- Tl3InAt4 (space group I4/mmm): r²SCAN+rVV10 average atomic basin volume of thallium from Bader analysis 34.0 Å3, average atomic basin volume of indium from Bader analysis 33.2 Å3, average atomic basin volume of astatine from Bader analysis 53.3 Å3
- Mg2ZrTi (space group P4mm): r²SCAN average atomic basin volume of magnesium from Bader analysis 16.9 Å3, average atomic basin volume of zirconium from Bader analysis 28.7 Å3, average atomic basin volume of titanium from Bader analysis 22.7 Å3